Task: estimate the DFT-LDA result for a (001) film of Sr5Sn2 (about 8 Å thick, with Al for the outermost Sn).
Answer: density of states within about 0.2 eV of the Fermi energy 0.906 states/eV per atom

Q: What does rMS-RPBEl give for the (010) surface of AgCdGaTe3 (space group Cm) (8.9 Å film) (remark: doubtful: it includes the strain energy of another functional's geometry)?
A: The E_surf is 0.12 J m-2.

Q: What does r2SCAN meta-GGA give for the (110) face of WRu₂Zn (space group P4/mmm) (thickness t = 8.6 Å)?
A: The vacuum work function is 4.95 eV.

Q: What does r2SCAN meta-GGA give for the (010) face of Ru₂PtCuAl₂ (space group Cmmm) (thickness t = 12.6 Å)?
A: The vacuum work function is 4.93 eV.

Q: What does HSE06 hybrid DFT give for P substituting for S in Cu2InBS4 (space group I-4) (1 in 20)?
A: The calculated largest energy gap near the Fermi level is 1.499 eV, the calculated gap between the highest occupied and lowest unoccupied levels is 0.629 eV, the total magnetic moment per cell is 1 μB and the maximum atom-resolved spin moment is 0.203 μB.

Q: What does TASK give for the (110) face of BaCaCdAs₂ (space group Cmc2₁) (thickness t = 8.6 Å)?
A: The conduction band minimum below the vacuum level is 1.09 eV.

Task: estimate the HSE06 hybrid DFT result for ordered Ta₀.₈Nb₀.₂C (space group I4/m) (remark: doubtful: it includes the strain energy of another functional's geometry).
Answer: enthalpy of formation -0.74 eV/atom

Task: estimate the HSE06 hybrid DFT result for neutral S on the Sb site (site 2 of 2) in a sheet of Sb₂S₃ (30-atom host supercell, S-rich regime) (remark: doubtful: it includes the strain energy of another functional's geometry).
Answer: ΔEf 2.07 eV